DFT results

When the 8-formula-unit perovskite SrHfO3 cell containing 1 Bi and 1 Na in place of Sr atoms (lowest arrangement found, stress-free, space group P1) is calculated with DD-PBE0 on r2SCAN+rVV10 geometries (remark: not checked against measurements; functionals give different space groups), the computed VBM–CBM gap is 5.85 eV.
When Hf0.5Zr0.5O2 (Pca2₁) doped with Ce at 12.5% of the cation sublattice ((001) film at +2% biaxial strain, one quasi-random Hf14Zr14Ce4O64 cell, uniform polarization reversal with oxygen crossing the cation planes, through Pbcm) is calculated with HSE06 on r2SCAN+rVV10 geometries, the computed VBM–CBM gap (at the transition state) is 3.47 eV.
When (Sr, Ta) co-doped monoclinic Hf0.5Zr0.5O2 (P21/c) with 6.25% Sr and 12.5% Ta on the cation sites (stress-free, one quasi-random Hf13Zr13Ta4Sr2O64 cell) is calculated with HSE06 on r2SCAN+rVV10 geometries (remark: not checked against measurements), the computed VBM–CBM gap (counting any defect levels) is 5.10 eV.
When Mg,Ta-codoped polar orthorhombic HfO2 (Pca2₁) with 3.12% Mg and 6.25% Ta on the cation sites (stress-free, one quasi-random Hf29Ta2MgO64 cell) is calculated with r²SCAN (remark: not checked against measurements), the computed VBM–CBM gap (counting any defect levels) is 4.20 eV.
We ran HSE06 on r2SCAN+rVV10 geometries on gadolinium-doped HfO2 in the polar Pca2_1 phase, Gd on 12.5% of cation sites with compensating V_O on 3.12% of O sites ((001) film at 0% biaxial strain, one quasi-random Hf28Gd4O62 cell, uniform polarization reversal with oxygen crossing the cation planes, through Pbcm) (remark: 4f levels left out) and found that its computed VBM–CBM gap (at the transition state) is 4.84 eV.
We ran optB86b-vdW on a parallel bilayer of CdI2-type ZnCl2 in AbC AbC stacking (sites lettered from the bottom, anions in capitals) (remark: not checked against measurements) and found that its computed VBM–CBM gap is 4.34 eV.
We ran HSE06 on r2SCAN+rVV10 geometries on a (100)-oriented anatase TiO2/SiO2 superlattice (2 and 1 cation planes in turn, stress-free, space group P1) (remark: not checked against measurements) and found that its computed VBM–CBM gap is 3.78 eV.
We ran HSE06 on r2SCAN+rVV10 geometries on monoclinic (P21/c) Hf0.25Zr0.75O2 with Al on 6.25% of the cation sites and compensating vacancies on 1.56% of the O sites (stress-free, one quasi-random Zr23Hf7Al2O63 cell) (remark: not checked against measurements) and found that its computed VBM–CBM gap (counting any defect levels) is 5.27 eV.
We ran HSE06 on r2SCAN+rVV10 geometries on La,V-codoped polar orthorhombic ZrO2 (Pca2₁) with 3.12% La and 3.12% V on the cation sites (stress-free, one quasi-random Zr30LaVO64 cell, lowest unconstrained path found for polarization reversal in 32 formula units) and found that its computed VBM–CBM gap (at the transition state) is 3.77 eV.
We ran HSE06 on r2SCAN+rVV10 geometries on a bilayer of GaSe-type GaInSe2 (Se-In-Ga-Se from the bottom) on SnSe2 in AbC AbbA stacking (sites lettered from the bottom, anions in capitals, strained to a common lattice) (remark: not checked against measurements) and found that its computed VBM–CBM gap is 1.34 eV.
When tetragonal P42/nmc ZrO2 co-doped with Sc on 6.25% of cation sites and Cl on 3.12% of anion sites (stress-free, one quasi-random Zr30Sc2O62Cl2 cell) is calculated with HSE06 on r2SCAN+rVV10 geometries (remark: not checked against measurements; the tetragonal cell is distorted, and is tetragonal only on average), the computed VBM–CBM gap (counting any defect levels) is 5.19 eV.
We ran HSE06 on (Ba, Ta) co-doped monoclinic HfO2 (P21/c) with 6.25% Ba and 12.5% Ta on the cation sites (stress-free, one quasi-random Hf26Ta4Ba2O64 cell) (remark: not checked against measurements) and found that its computed VBM–CBM gap (counting any defect levels) is 5.01 eV.
We ran PBEsol on La-substituted Pbca HfO2 (antipolar orthorhombic), La/(all cations) = 6.25%, compensating O vacancy site fraction = 1.56% (clamped to the polar phase's (001) plane at 0% biaxial strain, in its own lowest orientation, one quasi-random Hf30La2O63 cell) (remark: not checked against measurements) and found that its computed VBM–CBM gap (counting any defect levels) is 3.63 eV.
When antipolar orthorhombic (Pbca) HfO2 with Ga on 9.38% of the cation sites and P on 9.38% of the cation sites (stress-free, one quasi-random Hf26Ga3P3O64 cell) is calculated with r2SCAN+rVV10 (remark: not checked against measurements), the computed VBM–CBM gap (counting any defect levels) is 4.08 eV.
When polar orthorhombic (Pca21) ZrO2 with Pr on 6.25% of the cation sites and compensating vacancies on 1.56% of the O sites (stress-free, one quasi-random Zr30Pr2O63 cell, uniform polarization reversal with oxygen crossing the cation planes, through Pbcm) is calculated with HSE06 on r2SCAN+rVV10 geometries (remark: 4f levels left out), the computed VBM–CBM gap (at the transition state) is 4.77 eV.
We ran HSE06 on monoclinic (P21/c) Hf0.25Zr0.75O2 with Al on 12.5% of the cation sites and compensating vacancies on 3.12% of the O sites (stress-free, one quasi-random Zr21Hf7Al4O62 cell) (remark: not checked against measurements) and found that its computed VBM–CBM gap (counting any defect levels) is 5.30 eV.